Calculated properties

Task: estimate the DFT-r2SCAN result for a vanadium dopant on a Ti site in TiZrPb2O6 (R3m).
Answer: Q_Bader(V), q = +1 2.37 e, Q_Bader(V), q = 0 2.19 e, Q_Bader(V), q = -1 1.96 e and Q_Bader(V), q = -2 1.72 e